| formula | space group | case | functional | result | experiment |
|---|---|---|---|---|---|
| LiNbO3-type MgTiO3 | R3c | -1% biaxial strain in the (10-10) plane | r²SCAN | lowest zone-center optical phonon frequency (negative if imaginary) 252.8 cm⁻¹; one-third of the trace of the high-frequency dielectric tensor 4.725; directionally averaged long-wavelength refractive index 2.174 | unstrained MgTiO3 (geikielite (hexagonal), R-3): refractive index = 2.19 (mean index) |
| Nb1 S4 Te2 W2 | Cm | - | HSE06+D3(BJ) | heat of formation -0.80 eV per atom | - |